{"compound": "Mo2W2ReS9Te", "space_group": "Cm, No. 8", "method": "LDA", "remark": "doubtful: it includes the strain energy of another functional's geometry", "energy of mixing from Mo4ReS9Te and W4ReS9Te in the Cm structure [meV/atom]": 0.632}